formula, system, theory, remark, change in adsorption energy from the clean surface (positive if weaker) [eV]
"MoCl4* on CH3-precovered Mo(321), 7.2 CH3 nm⁻²", simulation cell of 1.11 nm² in the surface plane, r2SCAN+rVV10//rev-vdW-DF2, "the same calculation in rev-vdW-DF2 missed its lab check on clean surfaces; the layer rearranges into a higher form than its reference, and a lower one may exist; an adsorbed state may be short-lived; it may split as it lands; the search may have missed a lower arrangement of the layer", 3.15
N2H4* on Ru(10-15) at an acac precoverage of 1.8 nm⁻², "1.69 nm² cell, acac: acetylacetonate", RPBE//rev-vdW-DF2, the same calculation in rev-vdW-DF2 missed its lab check on clean surfaces; the clean surface's cell may differ in width, -0.06
adsorbed SiH3 on the Si-terminated tetragonal-phase WSi2(112) slab with a preadsorbed N(CH3)2 coverage of 4.0 nm⁻², simulation cell of 1.24 nm² in the surface plane, r2SCAN+rVV10//rev-vdW-DF2, the same calculation in rev-vdW-DF2 missed its lab check on clean surfaces; an adsorbed state may be short-lived, 0.41
NH2NH adsorbed on Rh(211) precovered with 1.7 acac per nm², "1.78 nm² cell, acac: acetylacetonate", rev-vdW-DF2, this method missed its lab check on clean surfaces; the clean surface was searched harder than the layer; the clean surface's cell may differ in width, 0.16
MoI4 adsorbed on Si-terminated Mo3Si(110) precovered with 5.9 I per nm², 1.35 nm² cell, RPBE//rev-vdW-DF2, the same calculation in rev-vdW-DF2 missed its lab check on clean surfaces; it may split as it lands; it binds differently on the clean surface, 2.31
Sc(N(CH3)2)3 adsorbed on Al/Sc-terminated Al3Sc(111) precovered with 5.4 C2H5 per nm², simulation cell of 2.03 nm² in the surface plane, RPBE//rev-vdW-DF2, the same calculation in rev-vdW-DF2 missed its lab check on clean surfaces; it binds differently on the clean surface, 1.09
atomic H adsorbed on Ir(111) precovered with 1.9 hfac per nm², "1.61 nm² cell, hfac: hexafluoroacetylacetonate", rev-vdW-DF2, this method missed its lab check on clean surfaces; the clean surface's cell may differ in width, 0.04
"SiH3N(CH3)2* on acac-precovered NiSi(111) (mixed Ni–Si termination, 1.9 acac ligands/nm²)", "1.54 nm² cell, acac: acetylacetonate", RPBE//rev-vdW-DF2, the same calculation in rev-vdW-DF2 missed its lab check on clean surfaces; an adsorbed state may be short-lived; it may split as it lands; the clean surface's cell may differ in width; it binds differently on the clean surface, 0.54